| compound | symmetry | case | theory | remark | ionization energy [eV] |
|---|---|---|---|---|---|
| (100) orthorhombic ordered Mg0.2Cd0.4Hg0.4Te surface | Imm2 | 9.2 Å film | vdW-DF-C09 | - | 5.30 |
| (11-20) rhombohedral LaYAsSb surface | R3m | 8.6 Å film | HSE12s | - | 3.87 |
| V2CdBr6 | - | neutral vacant bromine site (next to 1 Cd and 2 V) in a sheet, 27-atom cell | r²SCAN+rVV10 | not the ground state; doubtful | 5.70 |
| (101) tetragonal KGaPo2 surface | I4/mcm | 11.0 Å film | r2SCAN | - | 4.68 |